Calculated properties

formula  space group  case  functional  remark  result
Ti4SiBi2  -  thin (101)-oriented layer, about 9 Å thick (on the ordered crystal's own axes), with Hf for the outermost Ti  HSE06 hybrid DFT  -  near-Fermi-level density of states (DOS, window half-width ≈ 0.2 eV) 0.636 states/eV per atom
Mn4FeNi5  P4/mmm, No. 123  (1 1 0)-oriented surface, 7.7 Å film  r2SCAN meta-GGA  -  near-Fermi-level density of states (DOS, window half-width ≈ 0.2 eV) 0.584 states/eV per atom; spin polarization near EF -40.11 %; largest local magnetic moment (spin contribution) 4.111 Bohr magnetons
NbPd7  I4/mmm  (100) surface, 5.9 Å film  r2SCAN meta-GGA  -  near-Fermi-level density of states (DOS, window half-width ≈ 0.2 eV) 0.822 states/eV per atom
In2CoNiSb2  -  thin (11-20)-oriented layer, about 9 Å thick ({110} on the underlying cubic axes)  HISS  -  near-Fermi-level density of states (DOS, window half-width ≈ 0.2 eV) 0.365 states/eV per atom
Y2Sb  -  thin (001)-oriented layer, about 8 Å thick, with Lu for the outermost Y  HSE06 hybrid DFT  -  near-Fermi-level density of states (DOS, window half-width ≈ 0.2 eV) 0.662 states/eV per atom
MoZn3  Pm-3m, No. 221  (1 1 1)-oriented surface, 8.8 Å film  rev-vdW-DF2  -  near-Fermi-level density of states (DOS, window half-width ≈ 0.2 eV) 0.646 states/eV per atom
HfNiSi3  Cmmm  -  optPBE-vdW  -  near-Fermi-level density of states (DOS, window half-width ≈ 0.2 eV) 0.201 states/eV per atom
Ag4Cu  P4/mmm  -  DFT-LDA  -  near-Fermi-level density of states (DOS, window half-width ≈ 0.2 eV) 0.281 states/eV per atom
Pd2Au2Ag3  C2/m, No. 12  (1 1 0)-oriented surface, 11.0 Å film  optB88-vdW  -  near-Fermi-level density of states (DOS, window half-width ≈ 0.2 eV) 0.328 states/eV per atom
CaCo4Sn6  I-42m, No. 121  (0 0 1)-oriented surface, 13.9 Å film  BLYP  -  near-Fermi-level density of states (DOS, window half-width ≈ 0.2 eV) 0.585 states/eV per atom
Ca2Pd2Bi  P4/mbm  (100) surface, 11.6 Å film  HSE06 hybrid DFT  doubtful  near-Fermi-level density of states (DOS, window half-width ≈ 0.2 eV) 0.294 states/eV per atom
MgHfZn  -  thin (100)-oriented layer, about 8 Å thick  DFT (PBEsol)  -  near-Fermi-level density of states (DOS, window half-width ≈ 0.2 eV) 0.716 states/eV per atom
Ti6Bi2P  -  thin (10-10)-oriented layer, about 12 Å thick (on the ordered crystal's own axes), with Zr for the outermost Ti  DFT (PBEsol)  doubtful: the average over energy may be far from the value at the Fermi level itself, and can even change the other way  near-Fermi-level density of states (DOS, window half-width ≈ 0.2 eV) 0.825 states/eV per atom
Nb2O3  C2/c, No. 15  (1 1 0)-oriented surface, 8.8 Å film  r2SCAN meta-GGA  -  near-Fermi-level density of states (DOS, window half-width ≈ 0.2 eV) 0.340 states/eV per atom
Ti8Ir2Ga  C2/m, No. 12  (1 1 0)-oriented surface, 12.3 Å film  r2SCAN meta-GGA  -  near-Fermi-level density of states (DOS, window half-width ≈ 0.2 eV) 1.052 states/eV per atom
Ag5Cu4  P31m, No. 157  (10-10)-oriented surface, 16.5 Å film  r2SCAN+D3(BJ)  -  near-Fermi-level density of states (DOS, window half-width ≈ 0.2 eV) 0.265 states/eV per atom
Ni3AuZn2  P4/mmm  -  AM05  -  near-Fermi-level density of states (DOS, window half-width ≈ 0.2 eV) 0.446 states/eV per atom
Mg2La3In4  C2/m, No. 12  (0 1 0)-oriented surface, 9.9 Å film  DFT (PBEsol)  -  near-Fermi-level density of states (DOS, window half-width ≈ 0.2 eV) 0.865 states/eV per atom
ScZrS  P4/nmm, No. 129  (1 0 0)-oriented surface, 9.0 Å film  r2SCAN meta-GGA  -  near-Fermi-level density of states (DOS, window half-width ≈ 0.2 eV) 0.863 states/eV per atom
AgCuIn2Bi2  F222, No. 22  (1 1 0)-oriented surface, 7.2 Å film  BEEF-vdW  doubtful  near-Fermi-level density of states (DOS, window half-width ≈ 0.2 eV) 0.479 states/eV per atom
Ti4Rh5Al  P4/mmm, No. 123  (1 1 0)-oriented surface, 4.1 Å film  r2SCAN meta-GGA  -  near-Fermi-level density of states (DOS, window half-width ≈ 0.2 eV) 0.814 states/eV per atom
FeAl6Ge2  P-62m, No. 189  -  r2SCAN+rVV10  -  near-Fermi-level density of states (DOS, window half-width ≈ 0.2 eV) 0.288 states/eV per atom
Ti3W4  Fmm2, No. 42  -  HISS  -  near-Fermi-level density of states (DOS, window half-width ≈ 0.2 eV) 0.770 states/eV per atom
Co2AlGe2  -  thin (0001)-oriented layer, about 9 Å thick (on the ordered crystal's own axes)  HSE06 hybrid DFT  -  near-Fermi-level density of states (DOS, window half-width ≈ 0.2 eV) 0.195 states/eV per atom